Calculated properties

Compound	Symmetry	System	Functional	Remark	Result
TiAlN2	I-42d	neutral missing Al atom, 32-atom simulation cell, with respect to the elemental phases	rMS-RPBEl	doubtful: it includes the strain energy of another functional's geometry	formation energy E_f 1.7 eV
(11-20) Co3Zn surface	R-3m	7.5 Å slab	DFT-HSE06	-	work function 4.2 eV
(001) PdCu2 surface	I4/mmm	17.8 Å slab	TM	-	D(E) averaged from about 0.2 eV below to about 0.2 eV above EF 0.317 states/eV per atom
(010) B5P2AsSb2 surface	Imm2	3.4 Å slab	DFT-HSE06	-	electron affinity 3.8 eV
MgMnCu2S4	I-42m	-	PBEsol+DMFT	-	maximum long-time d-shell magnetic moment in the paramagnetic phase 3.229 μB; max. instantaneous d moment 3.501 μB
Li3SrNb4O12	Im-3	N substituting for O, 1 in 24	vdW-DF-cx	doubtful: it includes the strain energy of another functional's geometry	ΔE_sub 3.1 eV
vanadium oxydifluoride	Pnn2	S replacing O, 1 out of 8	DFT-r2SCAN	-	unit-cell edge length a 5.406 Å; b-axis lattice constant 7.407 Å; c 5.186 Å; average distance from the impurity site to its closest neighbour 2.065 Å; change in cell volume per atom 0.837 %
HfTi5Nb2N8	I4/mmm	neutral missing Nb atom, 32 atoms/cell	N12	-	D(E) averaged from about 0.4 eV below to about 0.4 eV above EF 0.434 states/eV per atom
Ti2HgCl4	P-1	S replacing Cl (site 2 of 2), 1 out of 16	DFT (LDA)	doubtful: a missing or small moment may come from starting with too little spin, or none	net spin magnetisation per cell 0.000 μB; highest spin magnetic moment among all atomic sites 0.000 μB
(010) B3NPAs surface	Cm	5.9 Å slab	DFT-HSE06	-	calculated VBM–CBM gap 2.2 eV
RhZnSn	F-43m	-	SOGGA	-	D(E) averaged from about 0.4 eV below to about 0.4 eV above EF 0.466 states/eV per atom
CsHg2TlTe4	I222	-	CAM-B3LYP	-	median optical excitation energy 7.049 eV
BaSrCrNbO6	F-43m	-	DFT-r2SCAN	not the ground state	mean atomic volume 13 Å3/atom
SrMgAgAuZn	C2	-	optB88-vdW	-	calculated VBM–CBM gap 0.0 eV
Mn2CrCGe	I4/mcm	(100) surface, 10.4 Å film	DFT-r2SCAN	doubtful: it includes the strain energy of another functional's geometry	surface formation energy 1.5 J m⁻²
(010) Sr5N2S2 surface	C2/m	7.3 Å slab	DFT-PBEsol	-	electron affinity 2.4 eV
TiZn	P4/mmm	Ta substituting for Ti, 1 in 16	rVV10	doubtful: it includes the strain energy of another functional's geometry	ΔE_sub 0.4 eV
RuRh2Pt	I-4m2	-	PET-OMAD-S (machine-learned potential)	without LO-TO splitting	highest phonon wavenumber at q = 0 (without LO–TO splitting) 215 1/cm
barium magnesium tantalate	P-3m1	Hf replacing Ta, 1 out of 6	DFT-r2SCAN	-	calculated largest eigenvalue gap in the neighborhood of the Fermi level 3.913 eV; calculated energy gap between occupied and unoccupied states 0.000 eV
(110) Hf5CuZn4 surface	P4/mmm	9.2 Å slab	HSEsol	doubtful: it includes the strain energy of another functional's geometry	surface formation energy 2.1 J m⁻²
Ca3W2N6	I4/mmm	-	r²SCAN+SOC	doubtful: it includes the strain energy of another functional's geometry	E_form -1.1 eV/atom
BaMgH4	Cmcm	Ga substituting for Mg, 1 in 8	DFT-r2SCAN	-	unit-cell edge length a 4.207 Å; b-axis lattice constant 13.68 Å; c 5.656 Å; mean dopant-site bond length (CN = 6) 1.929 Å; change in cell volume per atom 0.447 %
(010) AgTl2CrCl6 surface	C2/m	13.8 Å slab	DFT-r2SCAN	-	calculated VBM–CBM gap 1.7 eV
(001) CrB-type strontium monogermanide surface	Cmcm	6.2 Å slab	DFT (LDA)	-	work function 3.2 eV